{"compound": "surface-fluorinated (-111)-oriented monoclinic HfO2 (fluorine areal density 18.3 nm⁻²)", "system": "surface Hf atom (bonded to 4 F and 4 O; 2.2 Å below the adsorbate-free surface's top heavy atom; one of 2 alike) beside intact adsorbed acetone, coverage 0.76 per nm²", "method": "r2SCAN ΔSCF on r2SCAN+rVV10 geometries", "remark": "its lab check passed, but had no case like this; the surface is metastable, as it has a lower form; a bond of the surface opens; less sure for a transition metal in a compound", "Hf 4f7/2 BE shift from the substrate signal [eV]": 0.92, "initial-state contribution to the substrate-referenced hafnium 4f7/2 binding-energy shift [eV]": 0.60, "relaxation contribution to the Hf 4f7/2 chemical shift with respect to the substrate peak [eV]": 0.32}